First-principles data

We ran r²SCAN + T-matrix and Boltzmann transport on Cr on Hf's site in monoclinic HfO2 (space group P21/c) (charge -1, 3 unpaired electrons, no free-carrier scattering, 1e20 defects/cm³, averaged over directions) (remark: this method missed its lab check on dopants that give free carriers; leaves out scattering by the defect's spin or reorientation; the host's anharmonic force constants fit less well than usual) and found that its LTC at 300 K with the defect modelled solely by its mass difference ΔM is 12.3 W/(m K). We ran HSE06 (partly with r²SCAN force constants) + T-matrix and Boltzmann transport on interstitial Zn (Zn$_{i}$) in BN (space group F-43m, No. 216) (uncharged defects, concentration 1×10^20 cm^-3) (remark: the same calculation in r2SCAN missed its lab check; from a small supercell, whose images affect the defect strongly) and found that its κ$_L$ (300 K, massless defect, IFC perturbation only) is 256 W/(m K). When Au on In's site in ZnInGaO4 (space group R3m) (ordered model, neutral, 1e20 defects/cm³, averaged over directions) is calculated with HSE06 (partly with r²SCAN force constants) + T-matrix and Boltzmann transport (remark: the same calculation in r2SCAN missed its lab check; the real, disordered material conducts heat much less well), the κ$_{lat}$ at 300 K with boundary scattering (L = 20 nm) is 5.25 W/(m K), the κ$_{lat}$ at 300 K with boundary scattering (L = 100 nm) is 9.03 W/(m K) and the κ$_{lat}$ at 300 K with boundary scattering (L = 1000 nm) is 14.9 W/(m K). We ran HSE06 (partly with r²SCAN force constants) + T-matrix and Boltzmann transport on interstitial Fe (Fe$_{i}$) in GaN (q = +3, S = 5/2, without phonon–carrier scattering, n$_{def}$ = 1×10²⁰ cm⁻³) (remark: the same calculation in r2SCAN missed its lab check on dopants that give free carriers; the defect's scattering is probably a little low; leaves out scattering by the defect's spin or reorientation) and found that its κ$_{lat}$ perpendicular to c at 300 K is 100 W/(m K) and its lattice contribution to the thermal conductivity in the c direction at 300 K is 89.3 W/(m K). We ran r²SCAN + T-matrix and Boltzmann transport on a Hf substitutional on Al (Hf$_{Al}$) in corundum (Al$_2$O$_3$) (defects of charge -1 at 1 × 10²⁰ cm⁻³, no scattering by free electrons or holes) (remark: this method missed its lab check on dopants that give free carriers; the defect's scattering is probably a little low; may not be converged in the phonon mesh) and found that its κ$_{lat}$ perpendicular to c at 300 K is 23.3 W/(m K) and its lattice contribution to the thermal conductivity in the c direction at 300 K is 24.0 W/(m K). When a Rh substitutional (Rh$_{Si}$) in Si (defects of charge -1 at 1 × 10²⁰ cm⁻³, no scattering by free electrons or holes) is calculated with r²SCAN + T-matrix and Boltzmann transport (remark: this method missed its lab check on dopants that give free carriers; rough, as its electronic state depends on the k-points; its structure depends on the supercell's size), the κ$_{lat}$ at 300 K with boundary scattering (L = 20 nm) is 11.9 W/(m K), the κ$_{lat}$ at 300 K with boundary scattering (L = 100 nm) is 20.5 W/(m K) and the κ$_{lat}$ at 300 K with boundary scattering (L = 1000 nm) is 27.4 W/(m K). When a C substitutional on Be (C$_{Be}$) in α-BeO (charge state -2, off-site C (interstitial–vacancy-like), free-carrier scattering neglected, defect concentration 1×10²⁰ cm⁻³, directionally averaged) is calculated with HSE06 (partly with r²SCAN force constants) + T-matrix and Boltzmann transport (remark: the same calculation in r2SCAN missed its lab check on dopants that give free carriers; the defect's scattering is probably a little low), the κ$_{lat}$ at 300 K with boundary scattering (L = 20 nm) is 36.9 W/(m K), the κ$_{lat}$ at 300 K with boundary scattering (L = 100 nm) is 66.8 W/(m K) and the κ$_{lat}$ at 300 K with boundary scattering (L = 1000 nm) is 97.4 W/(m K). We ran HSE06 (partly with r²SCAN force constants) + T-matrix and Boltzmann transport on W on Ge's site in rutile GeO2 (space group P42/mnm) (charge +2, no free-carrier scattering, 1e20 defects/cm³, averaged over directions) (remark: the same calculation in r2SCAN missed its lab check on dopants that give free carriers; the defect's scattering is probably a little low) and found that its κ$_{lat}$ at 300 K with boundary scattering (L = 20 nm) is 12.5 W/(m K), its κ$_{lat}$ at 300 K with boundary scattering (L = 100 nm) is 20.0 W/(m K) and its κ$_{lat}$ at 300 K with boundary scattering (L = 1000 nm) is 28.3 W/(m K).